Simulation summary

Q: What does DFT-HSE06 give for V_O defect in the interface region of a-Al2O3 on a-In3GaZn2O8 (0.6 Å into the amorphous In3GaZn2O8 from interface 2, total charge +1, reaction: H in the O vacancy → the vacancy + H on a nearby anion) (remark: one path at one site in one model; the products have a lower arrangement; not checked against measurements)?
A: The activation energy of the reverse reaction is 0.74 eV and the ΔE_rxn is 0.83 eV.

Q: What does ωB97M-V//r²SCAN+rVV10 give for the etch step *HfF2 + HF(g) → *HfF2-F + H (on 1 O) (HF splitting its H-F bond; once the site has reacted with 2 HF) on clean monoclinic HfO2(001) surface (1.06 nm² cell) (remark: not checked against measurements; a barrierless path may exist; a higher saddle may lie on the way; a lower path may exist; the product is barely a minimum; the saddle covers only a later part of the step; the saddle covers only part of the step; the saddle may be that of another motion; the surface is metastable, as it has a lower form)?
A: The Ea,rev is 0.00 eV.